| crystal | space group | method | remark | net magnetic moment μ [μ_B/atom] |
|---|---|---|---|---|
| CuHg(SeO3)2 | P21/c | DFT (r2SCAN) | in its own antiferromagnetic order | 0.00 |